DFT results

| crystal | case | method | remark | log10 k_fwd (k_fwd in s⁻¹, adsorbed reactant) at 250 °C |
|---|---|---|---|---|
| a-HfO2 (6.7 OH/nm²) | reaction [C7H5O2]* + Hf(NMe2)4 → NMe2* + [C7H5O2]Hf(NMe2)3* (Hf(NMe2)4 = tetrakis(dimethylamido)hafnium) at a full inhibitor layer of benzoic acid (bound by PhCOOH + OH* → C7H5O2* + H2O; 5.0 per nm²), less one molecule per cell,, cell footprint 1.19 nm², gas pressure set to 10 Pa | transition-state theory on rev-vdW-DF2//r²SCAN+rVV10 | not checked against measurements; from a constrained structure, not a true saddle; one patch of a glass that a learned potential made; with estimated vibrations | -31.4 |